{"formula": "GaSb", "case": "substitutional Zn on the Ga site next to a Ga monovacancy", "xc": "DFT-HSE06", "remark": "the host may rearrange around Zn_Ga–v_Ga(0)", "transition level above valence band (0/-2) [eV]": 0.24, "transition level below conduction band (0/-2) [eV]": 0.52}
{"formula": "orthorhombic SiP", "sg": "Cmc2₁, orthorhombic", "case": "substitutional O on the P site, Wyckoff site 4a, x = 0, y = 0.11, z = 0.35", "xc": "r2SCAN+rVV10 with HSE06 band edges", "transition level above valence band (+1/0) [eV]": 0.71, "transition level below conduction band (+1/0) [eV]": 1.17, "transition level above valence band (0/-1) [eV]": 0.85, "transition level below conduction band (0/-1) [eV]": 1.02}
{"formula": "YRh₄B₄", "sg": "P4₂/nmc, tetragonal", "case": "diffusion of interstitial B, path: the easiest", "xc": "r2SCAN on a learned potential's paths", "migration barrier [eV]": 0.34}
{"formula": "BaZn₂Si₂O₇", "sg": "Cmcm, orthorhombic", "case": "Zn-on-Ba antisite defect", "xc": "r2SCAN with HSE06 band edges", "zero phonon line (electron capture at charge +1) [eV]": 4.23, "relaxation energy (electron capture at charge +1) [eV]": 1.32, "mean phonon energy (electron capture at charge +1) [meV]": 69, "lower bound on the Huang Rhys factor (electron capture at charge +1)": 19.0, "classical barrier to nonradiative capture (electron capture at charge +1) [eV]": 1.61, "emission peak if radiative (electron capture at charge +1) [eV]": 2.91}
{"formula": "sulvanite Cu₃VS₄", "sg": "P4̄3m, cubic", "case": "substitutional Si on the vanadium site, under the most favorable growth conditions for the defect", "xc": "r2SCAN with HSE06 band edges", "formation energy with Fermi level in mid gap [eV]": 1.27}
{"formula": "monoclinic ZrO2", "sg": "P21/c", "case": "Mg on Zr's site next to Sr on Zr's site", "xc": "DFT-HSE06", "remark": "the host may rearrange around Mg_Zr–Sr_Zr(-2)", "transition level above valence band (-2/-4) [eV]": 2.23, "transition level below conduction band (-2/-4) [eV]": 2.98}
{"formula": "ZrTiAs", "sg": "I4/mmm, tetragonal", "case": "(101)-oriented surface, top layer a half-occupied layer of Zr, then Ti and, on the other side, top layer a half-occupied layer of Zr, then As", "xc": "DFT-r2SCAN", "mean surface energy [J/m²]": 2.12, "mean tensile surface stress averaged over directions [N/m]": 2.5}
{"formula": "LiAsO3", "sg": "C2/c", "case": "(100) surface, ending in half a plane of Li over O, from the bulk band edges", "xc": "DFT-HSE06", "electron affinity [eV]": 2.1}